First-principles data

DFT-PBE predicts that NaY₂F₇ (Cmc2₁) has a heat of formation of -3.78 eV/atom.
r²SCAN+rVV10 gives NaCaAs (F-43m) a heat of formation of -1.04 eV/atom.
rev-vdW-DF2 predicts that SiI2 (P-3m1) has a heat of formation of -0.09 eV/atom.
r²SCAN+rVV10 gives PdPS (Pbcn) a heat of formation of -0.51 eV/atom.
r²SCAN+rVV10 gives BiP₆F₃ (P-1) a heat of formation of -1.01 eV/atom.
DFT-PBE predicts that BeSiB2P4 (I-4) has a heat of formation of -0.34 eV/atom.
r²SCAN+U gives Co₃Fe₈O₁₆ (P2) a heat of formation of -1.53 eV/atom.
r²SCAN+rVV10 gives CsCu₂VS₄ (Pma2) a heat of formation of -0.97 eV/atom.
DFT-PBE predicts that Cs₃BO₃ (P6₃/m) has a heat of formation of -1.87 eV/atom.
r²SCAN+rVV10 gives FeRuF₆ (R-3) a heat of formation of -2.24 eV/atom.
r²SCANh predicts that Cd₄Ga₃Al₅S₁₆ (I-4) has a heat of formation of -1.07 eV/atom.
DFT-r2SCAN gives BaCuScTe2S (Cmcm) a heat of formation of -1.51 eV/atom.
DFT-r2SCAN predicts that NaGaH₈ (I-4) has a heat of formation of -0.07 eV/atom.
DFT-r2SCAN predicts that K₂PbMnS₄ (I222) has a heat of formation of -0.93 eV/atom.
r²SCAN+rVV10 predicts that MgMnCl4 (P2/m) has a heat of formation of -1.95 eV/atom.
DFT-r2SCAN gives KNi3CrO8 (Cm) a heat of formation of -1.41 eV/atom.
DFT-r2SCAN gives NaFeF3 (R-3) a heat of formation of -2.59 eV/atom.
DFT-r2SCAN predicts that Rb₃Ag₂Cu₂O₈ (P-1) has a heat of formation of -0.78 eV/atom.
DFT-r2SCAN gives FeGaAl (Fdd2) a heat of formation of -0.13 eV/atom.
DFT-r2SCAN predicts that CaPb(BO₃)₂ (R-3) has a heat of formation of -2.35 eV/atom.
DFT-PBE gives La₂Lu₄O₉ (C2/m) a heat of formation of -3.40 eV/atom.
DFT-r2SCAN predicts that Mg₂AlO₂(BO₃) (P2/m) has a heat of formation of -3.02 eV/atom.
r²SCAN+rVV10 predicts that CsTaO₂F₂ (P-62m) has a heat of formation of -3.30 eV/atom.
r²SCAN+U gives Ni₁₂Fe₇O₂₄ (C2/m) a heat of formation of -1.38 eV/atom.